Computed values

crystal, theory, remark, result
V3W on amorphous HfO2, r2SCAN meta-GGA, a learned potential made the glass, metal work function after separation from the dielectric 3.90 eV; unrelaxed work of separation 3.48 J/m^2
CaF₂ (111)/TiO₂ (110) (P4₂/mnm) junction, r2SCAN+rVV10 with HSE06 band edges, -, valence-band edge of CaF₂ above that of TiO₂ -2.18 eV; conduction-band edge of CaF₂ above that of TiO₂ 3.93 eV